First-principles data

compound & symmetry & theory & birefringence & refractive index \\
\hline
Li2BrO2(ClO2) & Cm & r2SCAN, of the electrons alone & 0.316 & 1.621 \\
TlC2O2 & C2/m & r2SCAN, of the electrons alone & 0.461 & 2.038 \\
KAuPo2 & P4/mbm & r2SCAN, of the electrons alone, at long wavelengths & 1.703 & 3.580 \\
LiBr3·H2O & Cm & r2SCAN, of the electrons alone & 0.650 & 1.801 \\